Simulation summary

Pt4La3Ge2 (space group C2/m, #12), neutral missing La atom (site 2 of 2), simulation box of 27 atoms by DFT (PBEsol) => density of states N(E) averaged over approximately E_F ± 0.4 eV 0.679 states/eV per atom
CoRuMo2Ta4 (space group R-3m, #166), neutral Mo antisite on the Ta site (next to 3 Co, 4 Mo and 1 Ru), simulation box of 32 atoms by DFT (PBEsol) => density of states N(E) averaged over approximately E_F ± 0.4 eV 0.533 states/eV per atom, near-E_F spin polarization 17.64 %, total spin magnetic moment of the cell 5.266 μ_B, highest spin moment of any atom 1.146 μ_B